Simulation summary

gaseous CH3CH2NH2, 10 Pa in 100 Pa of N2; unimolecular rate theory on CCSD(T)//PBE0-D3(BJ) (remark: the same calculation in ωB97M-V missed its lab check on main-group rates); log10 k_uni (k_uni in s⁻¹, summed over all one-step decomposition channels) at 100 °C -26.8; log10 k_uni (k_uni in s⁻¹, summed over all one-step decomposition channels) at 200 °C -18.2; log10 k_uni (k_uni in s⁻¹, summed over all one-step decomposition channels) at 300 °C -12.3; log10 k_uni (k_uni in s⁻¹, summed over all one-step decomposition channels) at 400 °C -8.0; T_dec (total one-step unimolecular decomposition rate = 0.01 s⁻¹) 625 °C